Computed values

Nb2V3Fe (R-3m, no. 166); SevenNet-l3i5 (machine-learned potential); formation energy per atom: -0.17 eV per atom